compound & space group & system & method & remark & result \\
\hline
ZrMoN$_{2}$ & P6$_{3}$/mmc & temperature: 300 & Boltzmann equation in the hybrid HSE06 & without scattering by electrons; metallic, and in good metals electrons carry most of the heat; the lattice part leaves out scattering by electrons, so may be too high & mean lattice thermal conductivity at 300 K by the Boltzmann equation in HSE06 67.34 W/(m K); lattice thermal conductivity in HSE06 at 300 K in the worst direction 41.43 W/(m K); ratio of the best direction's lattice thermal conductivity to the worst's at 300 K by the Boltzmann equation in HSE06 1.94 \\
Ca3(BO3)2 & R-3c & temperature: 300 & Boltzmann equation in the hybrid HSE06 & - & mean lattice thermal conductivity at 300 K by the Boltzmann equation in HSE06 1.67 W/(m K); lattice thermal conductivity in its worst direction at 300 K by the Boltzmann equation in HSE06 1.54 W/(m K); ratio of the best direction's lattice thermal conductivity to the worst's at 300 K by the Boltzmann equation in HSE06 1.13; mean width of the phonons, as a share of their frequency, at 300 K by the Boltzmann equation in HSE06 6.40 %; share of the lattice thermal conductivity that is tunnelling between modes at 300 K by the Boltzmann equation in HSE06 49.00 % \\